{"compound": "Sr2CoAuN (strontium cobalt gold nitride)", "space_group": "P4/mmm, tetragonal", "system": "substitutional Fe impurity at the Au site (Fe_Au), 1/6 substitution", "method": "DFT (PBEsol)", "density of states N(E) averaged over approximately E_F ± 0.4 eV [states/eV per atom]": 0.559, "near-E_F spin polarization [%]": -22.80, "total magnetic moment per cell [μ_B]": 2.696, "maximum spin magnetic moment on a single atom [μ_B]": 2.896}
{"compound": "A15 Nb3Ge", "space_group": "Pm-3n, cubic", "system": "substitutional Ni impurity at the Ge site (Ni_Ge), 1/8 substitution", "method": "HSE06 hybrid DFT", "density of states N(E) averaged over approximately E_F ± 0.4 eV [states/eV per atom]": 0.838}
{"compound": "Sr4CaB3N6", "space_group": "Im-3m", "system": "P substituting for N, 1 in 12", "method": "DFT (PBEsol)", "density of states N(E) averaged over approximately E_F ± 0.4 eV [states/eV per atom]": 0.288}
{"compound": "Mo3SnS7Te", "space_group": "P3m1", "system": "Sb substituting for Mo (site 1 of 3), 8.33% Sb", "method": "rVV10", "density of states N(E) averaged over approximately E_F ± 0.4 eV [states/eV per atom]": 0.175}
{"compound": "intermetallic MgNbPd6", "space_group": "P4/mmm, tetragonal", "method": "r2SCAN meta-GGA", "density of states N(E) averaged over approximately E_F ± 0.4 eV [states/eV per atom]": 0.488}
{"compound": "intermetallic Zr6CoSn2", "space_group": "P-62m, hexagonal", "system": "neutral antisite Co on the Zr sublattice (Co_Zr) (14-fold site), cell size N_atoms = 27", "method": "r2SCAN meta-GGA", "density of states N(E) averaged over approximately E_F ± 0.4 eV [states/eV per atom]": 0.876, "near-E_F spin polarization [%]": 0.36, "total magnetic moment per cell [μ_B]": 2.452, "maximum spin magnetic moment on a single atom [μ_B]": 1.992}
{"compound": "Nb3WSeTe7", "space_group": "Cm", "system": "Sb substituting for Se, 1 in 4", "method": "rMS-RPBEl", "remark": "doubtful: the cells may differ in a second way, such as a distortion that only some of them made, so their differences needn't come from the stated change", "density of states N(E) averaged over approximately E_F ± 0.4 eV [states/eV per atom]": 0.658}
{"compound": "HfZr5C5 (hafnium zirconium carbide)", "space_group": "P-1, triclinic", "system": "neutral N interstitial defect (N_i), cell size N_atoms = 33", "method": "HISS", "density of states N(E) averaged over approximately E_F ± 0.4 eV [states/eV per atom]": 0.181}